Simulation summary

- rhombohedral LaIrAs2 (#166): DFT-PBEsol V/N 20 Å^3/atom
- hexagonal Al5C3N (#186), biaxial ε∥ = -3%, (10-10) plane: HSE12s calculated Eg^dir 2.154 eV